DFT results

Within PBEsol, the strontium magnesium oxide SrMg4O5 (C2/m, No. 12) (+1.5% biaxial strain in the (001) plane) is found to have an electron effective mass of 0.33 mₑ.
the sodium titanium selenide NaTiSe4 (P2_1/c, No. 14) (+1% biaxial strain in the (010) plane) was studied in PBEsol, where its lowest optical phonon frequency at Γ (imaginary shown as negative) equals 31.35 cm^-1.
ordered Hf0.5Zr0.5CoPtZn (P-4m2, No. 115) was studied in SevenNet-l3i5 (machine-learned potential), where its ΔHf equals -0.60 eV atom⁻¹.
WRu (Pmma) was studied in PBEsol, where its DOS within ~0.2 eV of EF equals 1.037 states/eV per atom, its mean carrier speed at the Fermi energy equals 3.849 10⁵ m/s, its isotropic shear modulus μ (Hill approximation) equals 102.4 GPa, its Hill Young's modulus EH equals 278.2 GPa, its Poisson's ratio (Voigt–Reuss–Hill average) equals 0.358 and its longitudinal wave velocity of the polycrystalline aggregate equals 5.334 km s⁻¹.
ordered Ba0.5Ca0.5SnO3 (P4/mmm, No. 123) was studied in RPA@r²SCAN, where its ΔHf equals -2.45 eV atom⁻¹.
A 2D form of hafnium tin sulfide HfSn2S6 (+4.8% biaxial strain in its plane) was studied in PBEsol, where its ionization potential (IP) equals 6.74 eV.
Fe4MnCoPt4Ni2 (P4mm) was studied in HSE06 (remark: doubtful: the cell isn't fully relaxed), where its DOS within ~0.4 eV of EF equals 0.381 states/eV per atom, its spin polarization P close to the Fermi level equals -46.30 % and its largest atomic spin magnetic moment equals 4.259 μ_B.
Within PET-OMat-S (machine-learned potential), W2RuCo (P4/mmm) is found to have an isotropic shear modulus μ (Hill approximation) of 108.3 GPa, a Hill Young's modulus EH of 287.8 GPa, an elastic tensor component C11 of 347.9 GPa, an elastic tensor component C12 of 258.2 GPa, an elastic tensor component C13 of 227.2 GPa and an elastic tensor component C33 of 392.0 GPa.
Nb6FePd (Pm-3) was studied in PBEsol, where its DOS within ~0.2 eV of EF equals 0.825 states/eV per atom, its isotropic shear modulus μ (Hill approximation) equals 85.07 GPa, its Hill Young's modulus EH equals 224.7 GPa, its elastic tensor component C11 equals 394.2 GPa, its elastic tensor component C12 equals 116.6 GPa and its elastic tensor component C44 equals 60.61 GPa.
Within rev-vdW-DF2, Se5Sn2TeTi (P3m1, No. 156) is found to have a DOS within ~0.2 eV of EF of 0.335 states/eV per atom.
Within MACE-MPA-0 (machine-learned potential), FeMn2Pt3 intermetallic (P3m1, No. 156) (remark: not the ground state) is found to have an isotropic shear modulus μ (Hill approximation) of 59.24 GPa, a Hill Young's modulus EH of 156.6 GPa, a Poisson's ratio (Voigt–Reuss–Hill average) of 0.322, a longitudinal wave velocity of the polycrystalline aggregate of 3.965 km s⁻¹, a transverse wave speed cT in a polycrystalline solid of 2.032 km s⁻¹ and a θD from the mean sound velocity of 278.0 K.
ordered Ba0.5Ca0.5Te (P4/mmm, No. 123) (on the lattice of BaSrTe2) was studied in TPSSh, where its calculated energy gap equals 2.32 eV.